First-principles data

In7Te10 (R32); evGW0@PBEsol; theoretical band-gap energy: 1.82 eV